Simulation summary

Q: What does MACE-MPA-0 (machine-learned potential) give for B2 GaCo in Pm-3m (remark: without LO-TO splitting)?
A: The highest zone-center phonon is 208 cm⁻¹.

Q: What does SevenNet-l3i5 (machine-learned potential) give for tetragonal CaNi2Si2 in No. 139 (remark: without LO-TO splitting)?
A: The highest zone-center phonon is 343 cm⁻¹.